Computed values

WC run on ordered CdS0.5Se0.5 (C2/m), ε_biax = +1.5% in the (100) plane, all other strains zero finished: energy relative to the unstrained cell = 4.693 meV/atom, mean in-plane stress, positive in tension = 2.386 GPa
PET-OMat-S (machine-learned potential) run on Ge5Sn3 (P3m1), -3% biaxial strain in the (11-20) plane finished: volume = 27.4 Å³ per atom
DFT (PBEsol) run on ordered Mg0.75Cd0.25O (Cm) finished: electron effective mass = 0.29 electron masses
r2SCAN meta-GGA run on Al3Ni2 (R-3m), +2% strain along the [0001] axis, no transverse cell relaxation finished: density of states within about 0.2 eV of the Fermi level = 0.625 states/eV per atom
DFT (PBEsol) run on cubic B12Sc, ε_biax = -2.25% in the (110) plane, all other strains zero finished: mean distance to the nearest neighbour = 1.736 Å, shortest distance from B to its first shell of neighbours = 1.637 Å, longest distance from B to its first shell of neighbours = 1.753 Å
r2SCAN meta-GGA run on ordered Hf0.75Zr0.25O2 (Pmm2) finished: calculated band gap = 5.00 eV
PET-OMat-S (machine-learned potential) run on As3GaIn2 (I-4m2) (remark: without LO-TO splitting) finished: highest zone-center phonon = 229 cm⁻¹
PET-OMAD-S (machine-learned potential) run on BiLi2O6V (P4/m), at 6 gigapascals finished: volume = 10.6 Å³ per atom
r²SCAN+D4+SOC run on Rb6BiAs (P4/mmm), at 4.5 GPa finished: hole mass (harmonic mean over directions) = 0.542 m_e
DFT (PBE) run on Cl6CsLi4Rb (C2/m), -1% isotropic strain within the (001) plane finished: lattice constant a = 6.833 Å, lattice constant b = 12.45 Å, lattice constant c = 6.911 Å, density = 2.630 g/cm³, mean distance to the nearest neighbour = 2.569 Å, shortest distance from Rb to its first shell of neighbours = 3.416 Å
RPBE run on WMoSeTe3 (Pm) (remark: doubtful: it includes the strain energy of another functional's geometry) finished: formation energy = -0.16 eV per atom
DFT (PBE) run on O6PbSnSrTi (R3m), +1.5% strain along the [0001] axis, no transverse cell relaxation (remark: doubtful) finished: hole mass (harmonic mean over directions) = 1.375 m_e
DFT (PBEsol) run on ordered Sc0.6Al0.4N (Immm), +0.5% isotropic strain within the (001) plane finished: volume = 10.2 Å³ per atom
GLLB-SC run on HgP2 (P43212) finished: electron effective mass = 0.21 electron masses
DFT-LDA run on CdZn3S4 (P-43m) finished: electron effective mass = 0.15 electron masses
PET-OMat-S (machine-learned potential) run on Co5Ni2SiGe3 (P-6m2) finished: lowest optical phonon at the zone centre (negative if imaginary) = 71.06 cm⁻¹
DFT (PBE) run on Al5As2N2P (R3m) finished: shear modulus (Hill average) = 26.83 GPa, Young's modulus (Hill average) = 73.30 GPa, elastic constant C11 = 114.4 GPa, elastic constant C12 = 83.77 GPa, elastic constant C13 = 57.74 GPa, elastic constant C33 = 204.6 GPa
PET-OMat-S (machine-learned potential) run on NbRuN2Br2 (P-6m2) (remark: doubtful: it relaxed to a cell whose proportions differ from the given one's by over 8%) finished: elastic constant C44 = 4.33 GPa
PET-MAD-S 1.6 (machine-learned potential) run on Ga2InO6Sc (P-3m1), -1% isotropic strain within the (0001) plane finished: volume = 11.1 Å³ per atom
DFT (PBE) run on GeO6Si2 (C2), +1% isotropic strain within the (010) plane finished: energy relative to the unstrained cell = 0.692 meV/atom, mean in-plane stress, positive in tension = 1.017 GPa
AM05 run on LaScO3 (P3m1), at 16 GPa finished: electron effective mass = 1.08 electron masses
DFT (PBE) run on KLaO6Zr2 (Fm-3m) finished: bulk modulus = 158 GPa
r2SCAN meta-GGA run on Pt2Si3Zr (Pmc21) finished: volume = 16.3 Å³ per atom
SCAN run on N2RuTa (P-6m2) finished: calculated band gap = 0.00 eV